{"formula": "Mn1 Ni2 Pd1", "sg": "I-4m2, No. 119", "xc": "MACE-MPA-0 (machine-learned potential)", "remark": "not the ground state", "volume [A^3/atom]": 12.8}
{"formula": "In1 S1", "case": "free-standing 2D crystal, two layers, turned 180°, S over S", "xc": "PBE+D3", "CBM depth below vacuum [eV]": 4.67}
{"formula": "HCaOCl", "sg": "P63mc", "xc": "PBE", "volume [A^3/atom]": 16.4}
{"formula": "Al2 La1 O6 Sb1", "sg": "P4/mmm, No. 123", "case": "1 + 1 superlattice", "xc": "r2SCAN", "me* [m0]": 0.44}